First-principles data

Formula; Space group; System; Method; Remark; On-site force constant of Fe (softest direction) [eV/Å²]; On-site force constant of Fe (intermediate direction) [eV/Å²]; On-site force constant of Fe (stiffest direction) [eV/Å²]
α-Al2O3; R-3c; interstitial Fe, charge +3, 1 unpaired electron; PBEsol; sensitive to a small gap between the defect's levels; 36.2; 37.2; 43.4